Computed values

zincblende gallium monophosphide (space group F4̄3m, #216), substitutional palladium on the gallium site, charge state -3 by r²SCAN (remark: such values missed their lab check, which had only other elements; one k-point can split like atoms by about 0.3 eV) → ΔEB(P 2p) relative to the perfect crystal (initial state, mean of 4 atoms 2.3 Å from the defect centre) -1.37 eV, ΔEB(Ga 2p) relative to the perfect crystal (initial state, mean of 11 atoms 3.8 Å from the defect centre) -1.04 eV
ZB indium monophosphide, substitutional osmium on the indium site, charge state +1 by r²SCAN (remark: such values missed their lab check, which had only other elements; one k-point can split like atoms by about 0.3 eV) → ΔEB(P 2p) relative to the perfect crystal (initial state, mean of 4 atoms 2.3 Å from the defect centre) 0.73 eV, ΔEB(In 3d) relative to the perfect crystal (initial state, mean of 11 atoms 4.1 Å from the defect centre) 0.27 eV